Calculations on Ti replacing C in beta-SiC (charge +1, 1 unpaired electron, Ti relaxed off the site, like an interstitial beside a vacancy, no free-carrier scattering, 1e20 defects/cm³) with r²SCAN + T-matrix and Boltzmann transport (remark: this method missed its lab check on dopants that give free carriers; the defect's scattering is probably a little low; leaves out scattering by the defect's spin or reorientation; may not be converged in the phonon mesh) yield a lattice thermal conductivity κL at room temperature for a boundary mean free path of 20 nm of 24.7 W m⁻¹ K⁻¹, a lattice thermal conductivity κL at room temperature for a boundary mean free path of 100 nm of 46.1 W m⁻¹ K⁻¹ and a lattice thermal conductivity κL at room temperature for a boundary mean free path of 1000 nm of 74.7 W m⁻¹ K⁻¹.